## N on O's site near the interface of amorphous Al2O3 on amorphous InGaZnO4, 2.5 Å into the amorphous InGaZnO4 from interface 1
HSE results
remark: one site in one model; the glass itself may hold the carrier; a nearby site is lower; a lower state of another sort isn't counted; includes a wider rearrangement of the stack; this method missed its lab check
transition level above valence band of amorphous InGaZnO4 (+2/+1): 1.85 eV

## O-vacancy defect near the interface of an amorphous SiO$_{2}$ film on amorphous InGaZnO$_{4}$, within non-crystalline InGaZnO$_{4}$, 6.3 Å from interface no. 2
HSE results
remark: one site in one model; one charge is only metastable; the glass itself may hold the carrier; an unsure charge correction; a lower structure may be missing; this method missed its lab check
transition level above valence band of amorphous InGaZnO4 (+2/0): 3.09 eV